Relaxed structures from a DFT study of the reaction Cu(acac)2* + H* → Cu(acac)* + Hacac* on Al-terminated θ-CuAl2(001) precovered with 16.4 H per nm²

They can include metastable forms and reference structures, such as a clean host or a free molecule. Learned potentials proposed many of the starting structures, and made any amorphous part.

A slab (Al80Cu30H30), relaxed in rev-vdW-DF2 with the first 60 atoms held:
140
Lattice="13.5152 0 0 0 13.5152 0 0 0 25" pbc="T T F"
Al 2.275 0.068 6
Al 5.474 0.428 6
Al 13.447 2.275 6
Al 3.131 2.635 6
Al 7.681 2.771 6
Al 10.88 3.131 6
Al 5.338 4.978 6
Al 8.537 5.338 6
Al 13.087 5.474 6
Al 2.771 5.834 6
Al 10.744 7.681 6
Al 0.428 8.041 6
Al 4.978 8.177 6
Al 8.177 8.537 6
Al 2.635 10.384 6
Al 5.834 10.744 6
Al 10.384 10.88 6
Al 0.068 11.24 6
Al 8.041 13.087 6
Al 11.24 13.447 6
Cu 0 0 7.218
Cu 9.461 1.352 7.218
Cu 5.406 2.703 7.218
Cu 1.352 4.055 7.218
Cu 10.812 5.406 7.218
Cu 6.758 6.758 7.218
Cu 2.703 8.109 7.218
Cu 12.164 9.461 7.218
Cu 8.109 10.812 7.218
Cu 4.055 12.164 7.218
Al 3.987 0.924 8.435
Al 7.186 1.284 8.435
Al 11.736 1.419 8.435
Al 1.419 1.779 8.435
Al 9.393 3.627 8.435
Al 12.591 3.987 8.435
Al 3.627 4.122 8.435
Al 6.826 4.482 8.435
Al 1.284 6.33 8.435
Al 4.482 6.69 8.435
Al 9.033 6.826 8.435
Al 12.232 7.186 8.435
Al 6.69 9.033 8.435
Al 9.889 9.393 8.435
Al 0.924 9.529 8.435
Al 4.122 9.889 8.435
Al 12.096 11.736 8.435
Al 1.779 12.096 8.435
Al 6.33 12.232 8.435
Al 9.529 12.591 8.435
Cu 0 0 9.653
Cu 9.461 1.352 9.653
Cu 5.406 2.703 9.653
Cu 1.352 4.055 9.653
Cu 10.812 5.406 9.653
Cu 6.758 6.758 9.653
Cu 2.703 8.109 9.653
Cu 12.164 9.461 9.653
Cu 8.109 10.812 9.653
Cu 4.055 12.164 9.653
Al 7.687 2.92 10.704
Al 10.84 3.158 10.688
Al 5.483 0.415 10.802
Al 2.771 5.803 10.823
Al 8.221 8.485 10.809
Al 2.621 10.391 10.832
Al 10.422 10.864 10.769
Al 8.103 13.075 10.844
Al 11.213 13.36 10.782
Al 2.264 0.044 10.888
Al 0.263 2.166 10.909
Al 3.16 2.667 10.874
Al 5.348 4.957 10.886
Al 8.584 5.5 10.886
Al 13.121 5.457 10.905
Al 10.823 7.644 10.878
Al 0.422 8.042 10.872
Al 0.043 11.244 10.896
Al 4.836 7.808 11.041
Al 5.909 11.055 11.022
H 5.366 9.444 11.359
H 12.201 2.602 11.556
Cu 9.423 1.414 12.048
Cu 5.406 2.736 12.13
Cu 10.93 5.357 12.126
Cu 6.779 6.716 12.142
Cu 2.618 8.153 12.124
Cu 12.193 9.421 12.137
Cu 8.136 10.712 12.118
Cu 3.966 12.196 12.149
Cu 1.38 4.034 12.174
Cu 13.476 13.496 12.169
Al 7.152 1.167 12.847
Al 9.193 3.651 12.872
H 8.336 12.172 12.861
Al 11.63 1.408 12.955
Al 9.887 9.184 12.97
Al 4.03 0.993 13.114
Al 6.619 9.047 13.07
Al 1.45 6.247 13.192
Al 3.523 3.896 13.446
H 4.302 5.438 13.44
Al 3.615 10.054 13.424
Al 12.26 11.603 13.377
Al 1.034 1.88 13.539
Al 12.799 4.301 13.504
Al 6.465 4.588 13.456
H 10.16 5.057 13.49
Al 11.933 7.238 13.467
Al 0.729 9.192 13.503
H 1.428 10.761 13.542
Al 1.762 12.426 13.482
H 10.714 12.389 13.718
H 9.42 7.82 13.847
H 5.238 9.548 13.791
H 2.627 1.402 13.913
H 12.018 2.761 13.876
H 0.054 6.833 13.876
Al 3.899 7.02 13.896
H 8.046 3.954 14.028
H 6.859 13.488 14.01
Al 9.338 11.495 14.143
Al 5.42 12.482 14.099
Al 7.932 7.053 14.261
H 2.413 6.272 14.613
H 4.674 0.455 14.65
H 7.277 8.606 14.659
H 12.78 11.423 14.887
H 0.517 2.114 15.034
H 3.36 3.508 14.987
H 5.973 4.669 14.98
H 12.793 4.829 15.013
H 11.44 7.396 14.978
H 0.69 8.784 15.046
H 3.261 10.16 14.983
H 2.017 12.86 15
H 4.752 7.487 15.151
H 5.798 11.527 15.308
H 8.307 6.221 15.557
H 8.861 11.834 15.614
